Calculated properties

At the HSE06+D3 level, sulfur dioxide (Aea2) (under 1 GPa pressure) shows a maximum first-shell bond length around sulfur of 1.423 Å. According to r²SCAN, cesium hydrosulfide (P2_1/m) ((010) biaxial strain, ε = -0.5%) has a maximum first-shell bond length around sulfur of 1.344 Å. At the HSE06+D3 level, AuPS2 (Cm) (+0.8% uniaxial strain along [001]) shows a maximum first-shell bond length around sulfur of 2.103 Å and an average Poisson strain of -0.239 %. According to GGA-PBEsol, Sn5S2Te3 (Cm) ((001) biaxial strain, ε = -1%) has a maximum first-shell bond length around sulfur of 2.904 Å and a perpendicular strain ε_⊥ along the (001) normal of 1.096 %. According to r²SCAN, Pb2SSe (C2/m) (-3% biaxial strain in the (001) plane) has a maximum first-shell bond length around sulfur of 3.028 Å and a perpendicular strain ε_⊥ along the (001) normal of 2.339 %. At the r²SCAN level, Ba4SeS2Te (Pmmm) (uniaxial strain ε = +1.5% along [001]) shows a maximum first-shell bond length around sulfur of 3.369 Å and an average Poisson strain of -0.426 %. According to HSE, Pb3ZnSTe2Se (Pm) (uniaxial strain ε = +1.2% along [001]) has a maximum first-shell bond length around sulfur of 2.813 Å and an average Poisson strain of -0.347 %. According to r²SCAN, BaCu2GeS3Se (P1) has a maximum first-shell bond length around sulfur of 2.532 Å. At the r²SCAN level, Zn5S2Se3 (Imm2) (uniaxial strain ε = +1.2% along [010]) shows a maximum first-shell bond length around sulfur of 2.358 Å and an average Poisson strain of -0.352 %. According to r2SCAN+D3(BJ), Al4Se3S3 (Cm) (uniaxial strain ε = +0.5% along [001]) has a maximum first-shell bond length around sulfur of 2.372 Å and an average Poisson strain of -0.123 %. At the r²SCAN level, Tl2Au2Se3S (Amm2) (uniaxial strain ε = -1.2% along [010]) shows a maximum first-shell bond length around sulfur of 2.395 Å and an average Poisson strain of 0.316 %. At the rVV10 level, silicon monosulfide (Cmc2_1) ((010) biaxial strain, ε = +1%) shows a maximum first-shell bond length around sulfur of 2.187 Å and a perpendicular strain ε_⊥ along the (010) normal of -0.992 %. According to r2SCAN+D3(BJ), InSbS3 (Cmc2_1) (uniaxial strain ε = -2.4% along [010]) has a maximum first-shell bond length around sulfur of 2.967 Å and an average Poisson strain of 0.257 %. At the r²SCAN level, Hg3ZnS2Te2 (Pmm2) ((001) biaxial strain, ε = +1.2%) shows a maximum first-shell bond length around sulfur of 2.606 Å and a perpendicular strain ε_⊥ along the (001) normal of -1.727 %. At the r²SCAN level, Ni2PdS4 (Cmmm) (under 6 GPa pressure) shows a maximum first-shell bond length around sulfur of 2.359 Å and a ΔV/V of -5.746 %. According to r²SCAN, rubidium hydrosulfide (Cmcm) ((001) biaxial strain, ε = -1%) has a maximum first-shell bond length around sulfur of 1.347 Å and a perpendicular strain ε_⊥ along the (001) normal of 0.694 %. According to r2SCAN+D3(BJ), In3Ga3SSe5 (Cm) ((001) biaxial strain, ε = +1.5%) has a maximum first-shell bond length around sulfur of 2.402 Å and a perpendicular strain ε_⊥ along the (001) normal of -0.625 %. According to HSE, NaLi3Be2S4 (Cm) (under 8 GPa pressure) has a maximum first-shell bond length around sulfur of 2.101 Å and a ΔV/V of -12.61 %. At the r2SCAN+D3(BJ) level, W2SnS3Se3 (Cm) ((001) biaxial strain, ε = +0.8%) shows a maximum first-shell bond length around sulfur of 2.689 Å and a perpendicular strain ε_⊥ along the (001) normal of -0.494 %. According to r²SCAN, Cs5K3S2Se2 (Cm) (uniaxial strain ε = +2.4% along [100]) has a maximum first-shell bond length around sulfur of 3.601 Å and an average Poisson strain of -0.885 %. According to r²SCAN, Ga2SSe2 (Imm2) has a maximum first-shell bond length around sulfur of 2.214 Å. According to r²SCAN, MgZnSeS (P1) (-2.4% biaxial strain in the (001) plane) has a maximum first-shell bond length around sulfur of 2.472 Å and a perpendicular strain ε_⊥ along the (001) normal of 2.187 %. At the HSE level, Mg2Zn2S3Te (Amm2) shows a maximum first-shell bond length around sulfur of 2.522 Å. At the r²SCAN level, silver(II) sulfate (P-1) ((010) biaxial strain, ε = -3%) shows a maximum first-shell bond length around sulfur of 1.487 Å and a perpendicular strain ε_⊥ along the (010) normal of 3.240 %.